DFT results

Crystal; Case; Theory; Effective coordination number of Ce; Mean bond length of cerium atoms [Å]; Effective coordination number of Zr; Mean bond length of zirconium atoms [Å]; Effective coordination number of O; Mean bond length of oxygen atoms [Å]
monoclinic ZrO2 (P21/c) alloyed with Ce at 6.25% of the metal sites; on a (001) polar-phase template at +1% epitaxial strain, in its own energetically favored orientation, one Zr30Ce2O64 quasirandom configuration; r2SCAN+rVV10; 6.7; 2.261; 6.7; 2.153; 3.4; 2.158